Calculated properties

We ran r²SCAN on a (010) slab of Cu$_2$SiSe$_3$ (Cc) (t$_{film}$ = 11.6 Å) and found that its surface energy is 0.38 J/m².
When neutral antisite indium on the barium sublattice (In$_{Ba}$) in barium indium antimonide (BaIn$_2$Sb) (P4mm) (simulation box of 32 atoms) is calculated with r²SCAN+D4, the density of states within about 0.4 eV of the Fermi level is 0.228 states/eV per atom.
We ran r²SCAN+D3(BJ) on a (100) slab of Al$_2$BP$_3$ (Imm2) (t$_{film}$ = 3.6 Å) and found that its ionization potential is 6.04 eV.
We ran HSE on the (11-20) surface of EuPdP (P63/mmc) (4.1 Å film) and found that its net magnetic moment is 2.26 μB per atom.
When Ta5W4Mo (P4/mmm) is calculated with HSE, the density of states within about 0.2 eV of the Fermi level is 0.624 states/eV per atom.
When the (100) surface of La3Pd2Si2N3 (I4/mmm) (3.9 Å film) is calculated with r²SCAN, the surface energy is 1.07 J/m².
When the neutral tin vacancy (V$_{Sn}$) (site 2 of 4) in AuCu$_5$Sn$_4$ intermetallic (P1) (simulation box of 30 atoms) is calculated with LDA, the density of states within about 0.4 eV of the Fermi level is 0.347 states/eV per atom.
We ran HSE on the (110) surface of TaNi4Al5 (P4/mmm) (4.0 Å film) (remark: doubtful: it includes the strain energy of another functional's geometry) and found that its surface energy is 1.87 J/m².
When the neutral palladium vacancy (V$_{Pd}$) (next to 10 Cu and 2 Pd) in Pd$_3$Cu$_5$ intermetallic (Cmmm) (simulation box of 32 atoms) is calculated with HSE, the density of states within about 0.4 eV of the Fermi level is 0.232 states/eV per atom.
When the (010) surface of SrV2O6 (C2/m) (3.6 Å film) is calculated with HSE, the ionization potential is 7.95 eV.
We ran BEEF-vdW on boron at the silicon position (B$_{Si}$) in gamma-yttrium pyrosilicate (site fraction 1/8) and found that its net spin moment of the cell is 0.999 μB and its largest spin moment on one atom is 0.455 μB.
We ran r²SCAN on neutral hydrogen in an interstitial position (H$_{i}$) in Sc$_8$Ta intermetallic (I4/mmm) (simulation box of 27 atoms) and found that its largest shift of a host atom is 0.014 Å.
We ran GGA-PBEsol on a neutral Al-on-Te antisite (site 2 of 2) in SrAl2Te4 (Cccm) (28-atom cell, from the pure elements) (remark: doubtful) and found that its formation energy is 3.63 eV.
When the neutral platinum vacancy (V$_{Pt}$) in Rh$_3$Pt intermetallic (Pm$\bar{3}$m) (Pt-rich limit, 32-atom supercell) is calculated with MACE-MPA-0 (machine-learned potential), the formation energy is 1.95 eV.
We ran HSE on calcium at the strontium position (Ca$_{Sr}$) in ZrSrPI (R3m) (site fraction 1/7) (remark: doubtful: the average over energy may be far from the value at the Fermi level itself, and can even change the other way) and found that its density of states within about 0.4 eV of the Fermi level is 0.431 states/eV per atom.
We ran optB86b-vdW on a (11$\bar{2}$0) slab of calcium zirconium phosphide (CaZrP$_2$) (R3m) (t$_{film}$ = 9.4 Å) (remark: doubtful: the gap is so narrow that the bands may be crossed or inverted) and found that its computed band gap is 0.04 eV.